crystal  system  theory  remark  ⁶⁷Zn NQCC (C_Q) [MHz]
low-density non-crystalline InGaZnO4 (mass density 4.75 g/cm³)  Zn atom (bonded to 4 O; 3.72 Å from the defect) at an O vacancy holding two H (charge 0; as two H on metals; the missing O was bonded to 2 In and 1 Zn; nearest metals In at 2.1 Å, In at 2.5 Å, Zn at 2.5 Å, Zn at 2.6 Å and Zn at 3.7 Å)  HSE06 on r2SCAN geometries  such values missed their lab check; a learned potential made the glass  -16.8